Relaxed structures from a DFT study of interstitial O near the interface of amorphous HfO2 on amorphous InGa3Zn2O8

They can include metastable forms and reference structures, such as a clean host or a free molecule. Learned potentials proposed many of the starting structures, and made any amorphous part.

A periodic cell (Ga60Hf80In20O321Zn40, charge +2), relaxed in HSE06:
521
Lattice="11 11 0 -11 11 0 0 0 25.96" pbc="T T T"
Ga 0.889 4.896 0.087
O -4.737 8.464 0.09
O 6.156 8.47 0.08
Ga 0.929 15.883 0.159
O 0.602 1.342 0.434
O 0.536 12.396 0.439
Ga -9.153 9.403 0.582
Ga 1.778 9.417 0.57
O -6.621 10.969 0.628
O 4.199 11.002 0.662
O 4.583 16.747 0.724
O -0.647 5.862 0.846
O 0.38 8.204 0.838
O 4.366 4.754 0.879
O 3.368 8.43 0.931
O -7.531 8.462 0.88
Zn -6.129 12.883 0.874
O 0.395 19.245 0.926
Zn 4.751 12.886 1.008
O -0.56 16.908 0.978
In -1.221 2.451 1.073
In -1.343 13.559 1.069
O 4.868 5.999 1.238
O -3.023 9.841 1.323
O 7.731 10.021 1.333
O 1.892 5.703 1.567
O -3.753 5.846 1.734
In 9.845 9.868 1.743
Zn -3.645 11.717 1.722
Zn 7.314 11.913 1.673
O 1.923 16.525 1.656
O -4.794 16.764 1.678
Zn -3.852 7.92 1.795
Zn 6.976 8.193 1.824
In -1.066 9.601 1.834
Ga -6.427 9.743 2.049
O -9.815 10.426 2.003
O 0.976 10.433 1.961
Ga 4.383 9.789 2.09
O -7.776 13.036 2.054
O -2.482 15.091 2.112
Zn 5.797 15.529 2.089
Zn 2.7 3.92 2.175
Ga 0.414 6.771 2.213
Ga -9.512 12.323 2.156
Ga 1.311 12.378 2.175
O 3.089 13.051 2.187
O 6.243 13.568 2.159
O -2.215 18.599 2.186
Ga 0.682 17.836 2.262
O 0.763 3.106 2.4
O 9.413 11.881 2.45
O -4.929 13.369 2.376
O 0.459 14.103 2.429
In 3.596 17.735 2.42
O -2.103 3.69 2.518
O -1.851 7.635 2.483
Ga -1.893 16.751 2.545
Ga -2.09 5.558 2.659
Zn 2.69 14.881 2.679
O -1.986 12.374 2.764
In 3.264 6.884 2.882
O -5.727 8.036 2.868
O -5.032 10.838 2.86
O 5.072 8.113 2.985
O 5.68 11.028 2.954
Zn -5.415 15.126 2.981
O 1.906 18.921 3.066
O 1.49 7.937 3.191
O 4.317 15.878 3.365
O 3.883 4.855 3.521
O -0.314 5.654 3.513
O 3.221 10.187 3.465
O -7.481 10.276 3.48
Zn -3.17 13.804 3.499
Zn -6.652 12.144 3.56
O -0.278 16.879 3.573
Ga -9.257 9.73 3.724
Zn 3.984 12.008 3.697
Zn 7.638 13.809 3.695
Ga 1.391 9.75 3.8
O -0.798 20.59 3.817
Ga 0.227 3.964 3.95
O -0.786 9.738 3.972
Ga 0.27 15.129 3.975
O -9.781 11.799 4.113
O 1.078 11.817 4.111
O -2.765 17.105 4.238
O -2.724 5.99 4.41
Ga -4.218 10.553 4.445
Ga 6.717 10.73 4.409
In 10.1 11.723 4.503
O 1.995 15.261 4.548
In -1.935 18.997 4.469
In -1.948 7.957 4.584
O 7.152 8.965 4.575
In -0.992 11.849 4.639
Ga -5.576 7.828 4.724
O -4.383 14.729 4.745
Ga 5.57 8.014 4.764
O -3.911 8.795 4.774
O 3.488 17.854 4.849
O 7.991 12.003 4.888
O -0.859 2.907 5.01
O 3.07 6.684 5.048
O -0.844 14.108 5.038
O -7.138 13.236 5.057
O 6.585 14.55 5.086
O 1.648 3.915 5.163
O -2.98 11.696 5.231
Ga 3.57 16.03 5.162
Ga 3.218 4.846 5.315
O 3.684 12.903 5.302
Ga -3.732 16.259 5.495
O 1.581 20.203 5.505
Ga -3.788 5.151 5.602
O 5.882 6.464 5.629
O 1.549 9.334 5.638
O -5.121 6.385 5.728
O -5.377 11.227 5.718
In -8.955 12.721 5.836
O 5.88 11.173 5.974
In 1.906 12.231 6.073
Zn -5.738 13.961 6.101
Ga 2.722 18.944 6.09
Ga 2.65 8.007 6.189
Zn 5.062 13.862 6.188
O -6.479 8.635 6.328
O 4.511 8.649 6.266
O -1.314 18.927 6.435
O -1.238 7.89 6.507
O 10.585 11.204 6.488
O -0.143 11.399 6.646
Zn 0.024 20.314 6.669
Ga -0.59 3.36 6.782
Zn -0.014 9.363 6.814
Ga 7.452 12.09 6.76
Ga -0.495 14.489 6.825
O 4.104 15.504 6.846
O 4.162 4.486 6.878
Ga -3.874 11.654 6.93
Ga -6.408 10.367 6.958
Ga 4.723 10.331 7.095
O 1.159 13.779 7.246
O -3.048 16.169 7.199
O -0.428 16.255 7.22
O -0.465 5.089 7.333
O -3.063 5.162 7.313
O -8.032 11.147 7.259
O 0.88 2.405 7.418
Zn 5.618 7.123 7.398
Zn -5.334 7.235 7.413
O 3.024 10.96 7.409
O -1.977 2.304 7.547
O -4.589 13.276 7.481
Ga -1.859 6.565 7.642
O 6.296 13.279 7.579
Ga -1.869 17.62 7.6
O 2.033 18.421 7.691
O 1.996 7.441 7.796
O 8.233 10.763 7.837
O -1.701 13.483 7.772
O -2.563 10.704 7.884
O -3.585 7.621 8.232
O 7.373 7.603 8.204
O -5.029 10.534 8.194
Ga 9.886 11.627 8.16
Zn 0.894 5.879 8.343
Ga -1.088 11.773 8.257
Zn 0.924 16.904 8.32
O 5.723 10.31 8.605
O 0.428 20.82 8.632
In -3.334 3.576 8.7
O 0.429 9.781 8.731
In -3.271 14.58 8.654
Ga 4.208 4.649 8.802
Ga 7.426 9.375 8.849
Ga -8.798 10.421 8.789
Ga 4.199 15.657 8.784
O 4.532 6.636 8.9
O -6.452 6.669 8.884
Ga -3.487 9.372 8.865
Ga 2.212 10.321 8.944
Zn 1.769 13.67 9.006
Zn 1.74 2.618 9.051
Zn -5.565 12.616 9.133
O -0.811 6.864 9.241
Zn 5.465 12.496 9.178
O -7.244 13.854 9.155
O 3.765 13.861 9.155
O -0.796 17.897 9.215
O -7.485 9.243 9.412
Ga 2.868 18.429 9.403
Ga 2.837 7.365 9.501
O -4.964 15.616 9.521
O 2.375 5.433 9.623
O 3.433 9.146 9.649
O 5.993 15.628 9.56
O 2.385 16.47 9.591
O -9.027 11.758 9.987
O 1.937 11.795 9.961
O 9.898 11.976 10
Ga -0.251 19.705 9.993
Ga -0.264 8.67 10.065
O 8.956 9.286 10.106
O -1.11 11.985 10.112
O 7.158 13.041 10.113
O -3.851 13.052 10.069
In -4.684 6.629 10.171
In 6.323 6.623 10.192
O -2.04 9.274 10.185
O -4.615 8.907 10.39
O -2.157 4.151 10.465
O 6.437 8.81 10.486
O -2.139 15.164 10.458
O 1.321 7.774 10.649
O 1.4 18.875 10.576
Ga -1.472 5.857 10.714
Ga -6.215 9.85 10.715
Ga 4.873 9.859 10.68
O -6.182 11.65 10.655
O 1.11 14.159 10.742
Ga -1.443 16.872 10.685
O 1.111 3.133 10.778
O 4.817 11.678 10.762
Ga -2.735 11.939 11.024
Ga 8.317 11.924 11
Zn -10.532 11.435 11.105
O -2.893 6.858 11.175
Zn 0.496 11.445 11.159
In -7.665 12.962 11.207
In 3.322 12.994 11.189
O -2.862 17.841 11.174
Ga 1.838 4.775 11.437
Ga 1.851 15.803 11.398
Zn -3.748 14.494 11.552
Zn 7.247 14.456 11.588
O 3.543 3.987 11.693
O -0.041 5.308 11.716
Ga -3.091 8.817 11.683
Ga 7.971 8.794 11.673
O 3.544 15.018 11.681
O -0.014 16.339 11.683
O 0.095 20.586 11.837
O -5.895 6.667 11.859
O 5.081 6.652 11.863
O 0.13 9.599 11.881
In -0.72 14.136 12.011
In -0.716 3.135 12.053
O -3.375 10.689 12.205
O 7.726 10.671 12.202
O -6.55 9.306 12.388
O 4.55 9.369 12.403
Ga 4.72 5.041 12.536
Ga 1.144 8.019 12.525
O -2.652 13.1 12.502
O 8.385 13.082 12.502
Ga 4.736 16.051 12.524
Ga 1.15 19.033 12.481
O 0.019 1.273 12.806
O 2.113 6.295 12.845
O 0.007 12.307 12.842
O 2.12 17.333 12.815
O -8.127 11.945 12.939
O 2.827 11.959 12.919
O -4.77 15.11 12.973
O 6.231 15.114 12.992
Zn -5.319 8.024 13.202
Zn 5.709 8.039 13.187
O 1.288 3.708 13.345
O 1.313 14.742 13.314
O -0.405 7.392 13.429
O 7.613 8.234 13.364
O -3.423 8.25 13.366
O -0.397 18.406 13.4
Zn -0.581 10.422 13.479
Zn 10.4 10.406 13.458
Zn 3.465 10.227 13.62
Zn -7.567 10.196 13.656
O -1.282 4.182 13.837
O -1.264 15.18 13.808
Hf 0.259 5.504 13.894
Hf 0.261 16.521 13.859
Hf 1.582 1.922 14.099
O 2.126 8.6 14.071
Hf -3.577 11.796 14.089
Hf 7.442 11.789 14.091
Hf 1.59 12.976 14.09
O 2.096 19.609 14.072
O 4.313 5.224 14.382
O 4.309 16.244 14.369
Zn -2.069 7.484 14.519
Zn -2.071 18.448 14.524
Hf 3.196 6.905 14.721
O -2.059 10.679 14.715
O 8.949 10.668 14.732
O -5.251 13.016 14.718
O 5.755 13.021 14.721
Hf 3.176 17.915 14.709
O -6.083 7.931 14.976
O 4.942 7.918 14.973
Hf -5.234 15.007 15.039
O -10.445 10.787 15.051
O 0.539 10.771 15.084
Hf 5.739 15.01 15.055
O -4.87 10.598 15.263
O 6.141 10.609 15.271
O -2.509 13.125 15.335
O 8.497 13.114 15.345
O 1.676 5.662 15.385
O 1.671 16.662 15.361
O -7.7 10.56 15.547
O 3.316 10.575 15.522
O -7.949 13.425 15.492
O 3.056 13.449 15.502
O -3.666 5.034 15.626
O -0.905 5.926 15.643
O -3.642 16.04 15.593
O -0.906 16.932 15.608
O 0.427 2.182 15.758
Hf -1.853 4.072 15.829
O 0.429 13.19 15.752
Hf -1.839 15.07 15.807
O -3.019 7.891 16.147
Hf -1.039 11.84 16.098
Hf 9.968 11.835 16.108
Hf -6.385 11.962 16.103
Hf 4.616 11.978 16.105
Hf -9.435 9.441 16.162
Hf 1.597 9.441 16.15
O -3.034 18.862 16.165
Hf -4.821 8.838 16.424
Hf 6.184 8.848 16.417
O 2.73 7.663 16.605
O 2.705 18.658 16.607
O 0.017 8.098 16.728
O 0.002 19.085 16.714
O -5.556 14.97 17.038
Hf 1.853 2.976 17.143
O -0.025 4.09 17.078
Hf 0.692 6.184 17.093
O 5.413 14.941 17.051
O -0.025 15.112 17.065
Hf 0.693 17.183 17.074
Hf 1.842 13.978 17.152
O -0.911 10.38 17.507
O 10.148 10.359 17.492
O -5.494 7.163 17.557
O 5.506 7.175 17.554
O -5.029 12.187 17.594
O 5.943 12.191 17.617
O -2.539 4.243 17.748
Hf -1.851 8.476 17.744
O -2.528 15.288 17.73
Hf -1.852 19.48 17.737
Hf -4.138 5.584 17.822
Hf -4.123 16.621 17.8
O -1.454 1.797 17.895
O -6.051 9.692 17.915
O -3.51 9.66 17.903
O 4.968 9.691 17.924
O 7.513 9.697 17.888
O -8.842 10.054 17.911
O 2.172 10.075 17.894
O -7.47 12.852 17.866
O -1.446 12.852 17.867
O 3.497 12.86 17.888
O 2.201 4.812 18.018
O 2.183 15.817 18.02
Hf -7.298 8.062 18.428
Hf 3.708 8.065 18.426
O 1.096 1.76 18.55
O 1.055 12.76 18.562
O -2.738 6.815 18.683
O -2.745 17.852 18.704
Hf -5.688 13.829 18.767
Hf 5.268 13.817 18.804
Hf -0.918 3.611 18.918
O -0.214 5.724 18.938
Hf -0.925 14.668 18.908
O -0.229 16.772 18.924
O 1.684 7.474 18.992
O 1.678 18.508 19.005
Hf -4.57 10.919 19.189
Hf 6.397 10.914 19.198
Hf -0.903 11.441 19.235
Hf 10.054 11.367 19.26
Hf -8.312 11.485 19.285
Hf 2.664 11.487 19.314
O -4.855 15.746 19.447
O -0.842 8.38 19.546
O 6.123 15.707 19.458
O -0.86 19.451 19.556
O 3.881 6.458 19.68
O 3.851 17.425 19.666
O -4.054 13.093 19.766
O 6.904 13.062 19.797
Hf 1.805 5.578 19.921
Hf 1.791 16.622 19.926
O -6.344 11.923 19.968
O 4.615 11.926 19.994
O -7.725 9.397 20.095
O 3.279 9.406 20.077
O -2.614 10.793 20.093
O 8.339 10.772 20.13
O 0.779 10.748 20.162
O -10.224 10.785 20.193
O 0.765 3.855 20.34
O -2.102 4.492 20.309
O 0.745 14.904 20.339
O -2.096 15.554 20.314
O -1.093 2.032 20.443
Hf -1.524 6.485 20.448
O -1.121 13.094 20.449
O -6.803 14.441 20.36
O 4.182 14.442 20.438
Hf 0.978 8.737 20.485
Hf -1.535 17.534 20.464
Hf 0.993 19.767 20.502
O -4.847 9.744 20.912
O 6.123 9.718 20.927
Hf 4.786 5.311 21.141
O -8.591 12.552 21.115
O 2.34 12.594 21.138
Hf -3.384 14.271 21.246
Hf 4.733 16.327 21.194
O 0.435 6.761 21.287
O -2.926 7.682 21.323
Hf 7.552 14.278 21.25
O 0.416 17.811 21.286
O -2.992 18.656 21.366
Hf 0.601 2.212 21.5
Hf 0.554 13.311 21.548
O 2.704 5.574 21.744
Hf 4.363 9.04 21.839
Hf -2.901 9.638 21.785
Hf 8.06 9.606 21.808
O 2.662 16.625 21.763
Hf -6.613 9.051 21.854
O -0.74 9.444 21.927
Hf -6.735 12.968 21.907
O -0.789 20.445 21.94
O -4.375 4.918 21.998
O -5.708 7.186 22.012
Hf 4.191 13.01 21.982
O -4.343 15.91 22.027
O 5.272 7.153 22.111
O 2.313 8.414 22.111
O 2.272 19.47 22.165
O -4.719 13.109 22.446
O -1.868 5.727 22.525
O -6.735 10.964 22.516
O 4.212 10.952 22.521
O 6.197 13.15 22.509
O -1.859 16.794 22.566
O -6.717 14.914 22.779
O -2.33 2.779 22.88
Hf -3.755 6.684 22.945
O -2.254 13.83 22.88
O 4.234 14.977 22.907
Hf 1.678 6.746 23.044
Hf -3.771 17.657 23.018
O 0.502 3.378 23.115
Hf 1.634 17.799 23.087
O 0.431 0.877 23.234
O 0.498 14.488 23.157
O 0.407 11.966 23.255
O -2.352 10.815 23.448
O -3.833 8.728 23.46
O 7.168 8.68 23.548
O 8.604 10.746 23.484
Hf -0.32 10.148 23.698
Hf -0.404 21.134 23.721
Hf -1.299 4.279 23.782
Hf -1.317 15.37 23.858
O 0.454 8.22 23.956
O -6.722 8.932 24.006
O 4.215 8.938 24.016
O -7.801 12.746 24.024
O 3.143 12.727 24.015
O 0.325 19.233 24.034
Hf -3.804 13.085 24.32
O 0.312 5.764 24.394
Hf 7.09 13.232 24.388
O 3.1 17.371 24.438
O -5.186 5.986 24.471
O 3.095 6.276 24.502
Hf 3.899 10.913 24.548
O 0.307 16.828 24.52
Hf -7.024 10.878 24.552
Hf 1.281 2.101 24.678
Hf 4.15 4.325 24.654
O 5.691 5.895 24.663
O -4.854 11.26 24.659
O 6.037 11.335 24.715
Hf 1.244 13.181 24.702
O -2.579 6.751 24.771
Hf 4.159 15.5 24.783
O -2.599 17.531 24.911
O -2.957 3.973 24.975
O -9.018 10.377 25.012
O 1.894 10.371 24.984
O -2.932 14.851 25.032
Hf -3.448 9.886 25.116
Hf 7.456 9.973 25.147
O -5.498 13.888 25.246
Hf -0.775 7.342 25.281
Hf -6.341 7.478 25.335
Hf 4.541 7.527 25.303
O -1.387 9.375 25.329
O 5.423 14.019 25.425
Hf -0.847 18.358 25.436
O -0.31 3.494 25.496
O 2.31 3.783 25.464
O -0.306 14.556 25.538
O 2.353 14.813 25.484
O -1.46 20.421 25.492
Zn -3.726 5.514 25.807
O 8.22 12.322 25.853
Zn -3.834 16.256 25.918
O -2.777 12.27 25.957
